DFT results

Mg4PdZn2 (R-3m), (0001) surface, 7.2 Å film
functional: r²SCAN
mean nearest-neighbor separation: 2.729 angstrom
vertical distance between the film's topmost and bottommost nuclei: 5.385 angstrom
separation of the closest pair of atoms: 2.692 angstrom

(110) MoNb2W2 surface (#42), 7.8 Å thick
functional: r²SCAN
mean nearest-neighbor separation: 2.618 angstrom
vertical distance between the film's topmost and bottommost nuclei: 6.440 angstrom
separation of the closest pair of atoms: 2.501 angstrom

δ-gallium(II) selenide (#186), 2D form, number of layers: 3
functional: r2SCAN+D3(BJ)
mean nearest-neighbor separation: 2.443 angstrom
vertical height h between the lowest and highest atoms: 20.82 angstrom
mean interlayer spacing ⟨d⟩: 8.038 angstrom

copper metavanadate (CuV2O6) (#2), (110)-oriented surface, 12.8 Å thick
functional: GGA-PBEsol
mean nearest-neighbor separation: 1.715 angstrom
vertical distance between the film's topmost and bottommost nuclei: 13.56 angstrom
separation of the closest pair of atoms: 1.586 angstrom

Pd2GeO6 (C2/m), sheet, 1 layer
functional: r2SCAN+D3(BJ)
mean nearest-neighbor separation: 1.951 angstrom
vertical height h between the lowest and highest atoms: 1.983 angstrom
a: 2.965 angstrom
lattice parameter b: 15.52 angstrom

(111) Br6Fr2W surface (#225), 12.3 Å thick
functional: r²SCAN
mean nearest-neighbor separation: 2.824 angstrom
vertical distance between the film's topmost and bottommost nuclei: 9.274 angstrom
separation of the closest pair of atoms: 2.535 angstrom

MgSc3In2, (10-10) film, about 9 Å thick ({211} on the underlying cubic axes), with Al for the outermost In
functional: GGA-PBEsol
mean nearest-neighbor separation: 2.952 angstrom
vertical height h between the lowest and highest atoms: 7.100 angstrom
distance from a substituted site to the nearest host atom in the film: 2.851 angstrom

(10-10) CuInY surface (#189), 6.4 Å thick
functional: r²SCAN
mean nearest-neighbor separation: 2.778 angstrom
vertical distance between the film's topmost and bottommost nuclei: 4.904 angstrom
separation of the closest pair of atoms: 2.709 angstrom

Ru2PtGa3 (Cmmm), (100) surface, 8.4 Å film
functional: r²SCAN
mean nearest-neighbor separation: 2.576 angstrom
vertical distance between the film's topmost and bottommost nuclei: 6.604 angstrom
separation of the closest pair of atoms: 2.539 angstrom

RhZnSn (F-43m), (110) surface, 4.3 Å film
functional: r²SCAN
mean nearest-neighbor separation: 2.484 angstrom
vertical distance between the film's topmost and bottommost nuclei: 2.534 angstrom
separation of the closest pair of atoms: 2.415 angstrom

(11-20) AsF6In surface (#148), 11.4 Å thick
functional: r²SCAN
mean nearest-neighbor separation: 1.880 angstrom
vertical distance between the film's topmost and bottommost nuclei: 10.04 angstrom
separation of the closest pair of atoms: 1.723 angstrom

(010) Al2C4TaTi surface (#12), 6.2 Å thick
functional: r²SCAN
mean nearest-neighbor separation: 2.053 angstrom
vertical distance between the film's topmost and bottommost nuclei: 4.921 angstrom
separation of the closest pair of atoms: 1.993 angstrom

(100) As5GaIn4 surface (#119), 6.4 Å thick
functional: HSE
mean nearest-neighbor separation: 2.584 angstrom
vertical distance between the film's topmost and bottommost nuclei: 4.809 angstrom
separation of the closest pair of atoms: 2.463 angstrom

(010) Ba5Ca surface (#38), 4.3 Å thick
functional: r²SCAN
mean nearest-neighbor separation: 4.372 angstrom
vertical distance between the film's topmost and bottommost nuclei: 2.790 angstrom
separation of the closest pair of atoms: 4.229 angstrom

(110) Cu2NiZn3 surface (#123), 3.7 Å thick
functional: r²SCAN
mean nearest-neighbor separation: 2.475 angstrom
vertical distance between the film's topmost and bottommost nuclei: 2.160 angstrom
separation of the closest pair of atoms: 2.436 angstrom

(0001) Mn2Ni9Pt surface (#164), 18.4 Å thick
functional: GGA-PBEsol
mean nearest-neighbor separation: 2.478 angstrom
vertical distance between the film's topmost and bottommost nuclei: 16.55 angstrom
separation of the closest pair of atoms: 2.460 angstrom

(11-20) BaNi3 surface (#166), 10.2 Å thick
functional: r²SCAN
mean nearest-neighbor separation: 2.459 angstrom
vertical distance between the film's topmost and bottommost nuclei: 9.034 angstrom
separation of the closest pair of atoms: 2.303 angstrom

alpha-titanium(III) chloride, 2D form, number of layers: 2
functional: rev-vdW-DF2
mean nearest-neighbor separation: 2.413 angstrom
vertical height h between the lowest and highest atoms: 8.691 angstrom
mean interlayer spacing ⟨d⟩: 5.874 angstrom

(10-11) Ag6Pt7 surface (#166), 9.0 Å thick
functional: r²SCAN
mean nearest-neighbor separation: 2.694 angstrom
vertical distance between the film's topmost and bottommost nuclei: 8.092 angstrom
separation of the closest pair of atoms: 2.596 angstrom

Au3In (Pmmn), (001) surface, 10.3 Å film
functional: r²SCAN
mean nearest-neighbor separation: 2.806 angstrom
vertical distance between the film's topmost and bottommost nuclei: 8.348 angstrom
separation of the closest pair of atoms: 2.790 angstrom

(100) Co3Fe2Mn2 surface (#44), 3.6 Å thick
functional: GGA-PBEsol
remark: doubtful
mean nearest-neighbor separation: 2.345 angstrom
vertical distance between the film's topmost and bottommost nuclei: 2.766 angstrom
separation of the closest pair of atoms: 2.222 angstrom

(110) NbPdSi surface (#62), 9.7 Å thick
functional: r²SCAN
mean nearest-neighbor separation: 2.470 angstrom
vertical distance between the film's topmost and bottommost nuclei: 8.938 angstrom
separation of the closest pair of atoms: 2.345 angstrom

Y3C2, (11-20) film, about 7 Å thick, with Sc for the outermost Y
functional: GGA-PBEsol
mean nearest-neighbor separation: 2.178 angstrom
vertical height h between the lowest and highest atoms: 5.158 angstrom
distance from a substituted site to the nearest host atom in the film: 2.088 angstrom

(100) Ag2BrCl surface (#42), 11.2 Å thick
functional: HSE
mean nearest-neighbor separation: 2.566 angstrom
vertical distance between the film's topmost and bottommost nuclei: 9.979 angstrom
separation of the closest pair of atoms: 2.455 angstrom